DFT results

Compound; System; Theory; Remark; ¹⁷O quadrupole coupling constant (C_Q) [MHz]; ηQ
InGaZnO4 quenched into the amorphous state at 3 K ps⁻¹; "O atom (bonded to 1 In, 2 Ga and 1 Zn; 2.84 Å from the defect) at an O vacancy (charge +2; the missing O was bonded to 3 In; nearest metals In at 2.3 Å, In at 2.6 Å, In at 2.7 Å, Ga at 2.8 Å and Ga at 3.1 Å)"; r2SCAN meta-GGA; "such values missed their lab check; a learned potential made the glass"; -1.57; 0.23